1. diamond-cubic germanium (space group Fd-3m, no. 227), Y_Ge defect, at the measured lattice, charge 0, spin 1/2, about C3v symmetry, nucleus: Ge with 3 Ge at 2.41 to 2.61 Å and 1 Y at 2.69 Å, 3.51 Å from the atom with the most spin, mean of 3 alike: r2SCAN on HSE06 geometries (remark: this charge is never the stable one; probably depends on the cell's size; sensitive to the k-mesh) net spin on the atom (in its Voronoi cell) 0.056 electrons
2. a Ga dangling bond (backed by three As) near the interface of HfO2 on GaAs(110), 1.0 Å into the GaAs from interface 1, the upper (110) face of GaAs against HfO2, total charge 0, reaction: Ga• + H2O → Ga-OH + H: HSE06 (remark: one path at one site in one model; the released atom ends up bonded, not free; may include a change elsewhere in the stack; not checked against measurements) reverse barrier 1.23 eV
3. nitrogen-doped polar orthorhombic ZrO2 (space group Pca2_1), N on 3.12% of anion sites, compensating V_O on 1.56% of O sites, (111) film, ε_biaxial = 0%, Zr32O61N2 per cell: PBEsol (remark: not checked against measurements) calculated band gap (counting any defect levels) 3.29 eV
4. amorphous 1:3:6 indium-gallium-zinc oxide, O atom (bonded to 1 Ga and 3 Zn; 2.59 Å from the defect) at an O vacancy with one H 2.3 Å away (charge -1; as H on metal; the missing O was bonded to 1 Ga and 3 Zn; the metals nearest to the vacant site are Ga at 1.5 Å, Zn at 1.7 Å, Zn at 1.7 Å, Zn at 2.6 Å and In at 3.4 Å): r2SCAN (remark: not checked against measurements; a learned potential made the glass; metals trap two of the electrons, and in HSE06 such forms are almost never as stable as charge +1; without the cell's charged background, about 0.2 eV higher per unit of positive charge; with the core hole its sign may differ) initial-state O 1s binding-energy shift (relative to its element's mean in the defect-free film) 0.34 eV, initial-state O 1s binding-energy shift (relative to the same atom without the defect) 0.04 eV
5. c-indium oxide, nearest-neighbor Zn_In–Si_In pair, charge +1, spin 1/2, on the In site with 6 O at a mean 2.19 Å and the In site with 6 O at a mean 2.19 Å, about C1 symmetry, nucleus: Si with 4 O at 1.65 to 1.68 Å, part of the defect, 2.63 Å from the atom with the most spin: HSE06 (remark: a lower, rearranged state exists) net spin on the atom (in its Voronoi cell) -0.010 electrons, net s spin on the atom (in its PAW sphere) -0.002 electrons, net p spin on the atom (in its PAW sphere) -0.005 electrons, net d spin on the atom (in its PAW sphere) -0.001 electrons
6. Br-substituted H:Si(100)-(2×1) (6.8 Br/nm² replacing H, originally one H per dimer atom), recoil ejection of SiBr from the surface, center-of-mass impulse on SiBr along the outward normal, with its Si atom 2.10 Å below the highest atom and 3 Si-Si bonds to the substrate, cell area 1.18 nm², T = 0 K: r2SCAN molecular dynamics (remark: not checked against measurements) outward kinetic energy left to the SiBr once it has escaped (estimated after a recoil of 16.44 eV) 6.09 eV, outward kinetic energy left to the SiBr once it has escaped (estimated after a recoil of 17.36 eV) 8.00 eV, outward kinetic energy left to the SiBr once it has escaped (estimated after a recoil of 21.61 eV) 13.28 eV
7. clean Ru(0001), band of the umbrella of CH3 bonded to three Ru (one mode per cell) at the reacting site before the step Me* → CH2* + H* (earlier: Me is adsorbed alone), cell covering 1.0 square nanometres: rev-vdW-DF2 (remark: not checked against measurements) infrared intensity (per cell, field normal to the surface) 19 km/mol
8. a free-standing (0001) film of 4 cation layers cut from hexagonal (P-3m1) La2O3, indexed on a 3.9 × 3.9 × 6.1 Å cell, 2×2 cell, with 3 HF taken up on each face per 53 Å² cell: r2SCAN+rVV10 (remark: not checked against measurements; the film left that phase as it relaxed, and what it became depends on the search; the phase may yet survive in DFT) excess stress per face along the cell's 7.86 Å edge (positive if tensile) -0.06 N/m, excess stress per face perpendicular to the cell's 7.86 Å edge (positive if tensile) -0.56 N/m, magnitude of the shear excess stress per face along the cell's 7.86 Å edge 0.00 N/m
9. CH2CHCCCHCHC + O → CHCHCCCHCHC + OH reaction with all species adsorbed on Ir(100): r2SCAN+rVV10//rev-vdW-DF2 (remark: not checked against measurements) reaction energy (each species adsorbed separately) -0.43 eV
10. amorphous ternary oxide containing gallium and zinc in a mole ratio of 1 to 1, Zn atom (bonded to 4 O; 3.06 Å from the defect) at interstitial H (charge -1; as a hydroxyl; nearest metals Zn at 2.4 Å, Ga at 2.5 Å, Ga at 2.6 Å, Zn at 2.6 Å and Ga at 2.9 Å): r2SCAN (remark: such values missed their lab check; a learned potential made the glass; metals trap two of the electrons) quadrupole coupling C_Q of ⁶⁷Zn 16.6 MHz, field-gradient asymmetry η 0.76
11. amorphous 1:4:1 indium-gallium-zinc oxide, O atom (bonded to 1 In and 2 Ga at 1.81 to 2.09 Å), defect-free quenched configuration #8: r2SCAN with semicore states (remark: such values missed their lab check; a learned potential made the glass) quadrupole coupling C_Q of ¹⁷O 4.59 MHz
12. β-gallium oxide (space group C2/m, no. 12), nearest-neighbor Va_Ga–In_Ga pair, charge -2, spin 1/2, on the Ga site with 4 O at a mean 1.84 Å and the Ga site with 6 O at a mean 2.00 Å, about Cs symmetry, nucleus: Ga with 6 O at 1.87 to 2.19 Å, part of the defect, 6.53 Å from the atom with the most spin: PBEsol on HSE06 geometries quadrupole coupling eQVzz/h of ⁶⁹Ga -34.7 MHz, net spin on the atom (in its Voronoi cell) 0.000 electrons
13. outward diffusion of O at the Co/Si-terminated CoSi2(110) surface, the most weakly bound atom of an adsorbed layer of 4.9 O atoms/nm² (4 per cell), with the others left on the surface, from its most stable site up to 2.15 Å deep to that on the surface: RPBE on rescaled rev-vdW-DF2 geometries (remark: not checked against measurements; a whole plane shifted sideways, so it may depend on the slab's size) overall barrier (without zero-point energy) 0.56 eV
14. gas-phase silylation Cu(acac)2 + SiHCl3 → Cu(SiCl3)(acac) + Hacac, with Hacac as the enol form of acetylacetone, Hacac: acetylacetone (enol), acac: acetylacetonate: ωB97X-D3(BJ) activation entropy at 298 K and 1 bar (from separated reactants, doublet path) -159.4 J/(mol K), zero-point contribution to the activation enthalpy (from separated reactants, doublet path) -6.9 kJ/mol
15. 4H-silicon carbide (space group P63mc, no. 186), Ru_i defect, N↑ − N↓ equivalent to 1 μB at q = +1 and 0 μB at q = 0, higher-lying local minimum at q = +1: HISS (remark: one charge is never the lowest (negative U); such barriers missed their lab check, and real ones can be far lower) classical capture barrier from the configuration-coordinate curves (electron capture at charge +1) 0.77 eV, Marcus capture barrier (electron capture at charge +1) 0.88 eV, Marcus capture barrier (hole capture at charge 0) 0.97 eV
16. H_i point defect near the interface of a-La2O3 on a-SiO2, 4.0 Å into amorphous La2O3 from interface 1, bonded to 1 La + 1 O at charge +1 and to 3 La at charge -1, E_F at the VBM of amorphous La2O3, vs H2 molecules: HSE06 (remark: one site in one model; not checked against measurements) formation energy (charge +1) -3.35 eV
17. o-hafnium oxide (space group Pca21, no. 29), nearest-neighbor Zr_Hf–Ti_Hf pair, charge -1, spin 1/2, about C1 symmetry, nucleus: Ti with 7 O at 2.03 to 2.39 Å, part of the defect and with the most spin: HSE06 (remark: transition-metal guests' couplings missed their lab check; much of the isotropic part may be the PAW potential's error; the electron may be partly the host's own; the orbital term is left out, and may be large) isotropic ⁴⁷Ti hyperfine coupling a 44.3 MHz
18. interstitially incorporated C close to where the SiO2 film meets the 4H-SiC(11-20) substrate, within the a-SiO2 film, 4.6 Å away from interface no. 2, (1 O, 1 Si)-coordinated at net charge +2, (1 O, 2 Si)-coordinated at net charge -2: HISS (remark: one site in one model; includes a wider rearrangement of the stack; not converged with the cell's size; the same calculation in HSE06 missed its lab check) transition level above valence band of 4H-SiC (0/-1) 2.78 eV
19. alpha-quartz SiO2 (space group P3221), B on Si's site next to Ge on Si's site, net spin 1 μB at charge -2 and 0 μB at charge -3, in a metastable form at charge -2: HSE06 (remark: it has rearranged away from the named sites; one charge is never the lowest (negative U); the pair isn't bound at some charges; an unsure charge correction) mass-weighted displacement ΔQ between the charge states (-2/-3) 2.74 amu^½ Å, largest displacement of an atom between the charge states (-2/-3) 0.28 Å
20. Ag (silver) (space group Fm-3m, no. 225), Ag-site Ru impurity at the edge dislocation (b = 1/2⟨110⟩), dislocation with b = 1/2⟨110⟩ lying along ⟨112⟩ in the (111) slip plane, defect–image distance 9.9 Å along the line: RPBE on PBEsol geometries (remark: the same calculation in r2SCAN missed its lab check) binding energy to the dislocation (positive if they attract) 0.00 eV
21. gaseous Y(tBu)Cl2, name: (tert-butyl)dichloroyttrium: G0W0@ωB97X-D3(BJ)//ωB97X-D3(BJ) (remark: not checked against measurements) binding energy of occupied level 7 (counted from the highest, with levels of like energy grouped) 13.7 eV, binding energy of occupied level 8 (counted from the highest, with levels of like energy grouped) 14.4 eV, binding energy of occupied level 9 (counted from the highest, with levels of like energy grouped) 15.2 eV, binding energy of occupied level 10 (counted from the highest, with levels of like energy grouped) 15.9 eV, binding energy of occupied level 11 (counted from the highest, with levels of like energy grouped) 18.2 eV, binding energy of occupied level 12 (counted from the highest, with levels of like energy grouped) 22.4 eV
22. interstitial H near the Ge(001)/Al2O3 interface, 0.9 Å into the amorphous Al2O3 from interface 1, the upper (001) face of Ge against Al2O3, bonded to 1 O at charge +1, bonded to 1 O at charge -1, Fermi level at the VBM of Ge, against H2 molecules: r2SCAN (remark: one site in one model; not checked against measurements) formation energy (charge +1) -0.44 eV
23. amorphous ternary oxide containing indium and gallium in a mole ratio of 1 to 2, Ga atom (bonded to 5 O; 3.81 Å from the defect) at interstitial H (charge -1; as a hydroxyl; nearest metals Ga at 2.4 Å, Ga at 2.6 Å, In at 2.7 Å, Ga at 2.9 Å and In at 2.9 Å): LAK on r2SCAN geometries (remark: such values missed their lab check; a learned potential made the glass; metals trap two of the electrons, and in HSE06 such forms are almost never as stable as charge +1; includes a lasting rearrangement of the glass) quadrupole coupling C_Q of ⁷¹Ga 11.7 MHz
24. borosilicate glass with an atomic ratio B:Si = 4:15 (modeled as Si30B8O72), reaction Si-O + H2 → Si-H + H-O of one molecule with one Si-O bond, one representative site, d(Si–O) = 1.62 Å, ∠Si–O–Si = 136°, attacked Si bound to 4 O, leaving O to 2 Si: transition-state theory on r2SCAN+rVV10 (remark: not checked against measurements; the glass is a bond-switching model; no tunnelling or back reaction) log10 of the prefactor in s⁻¹ (including the zero-point term, 900 °C) 11.3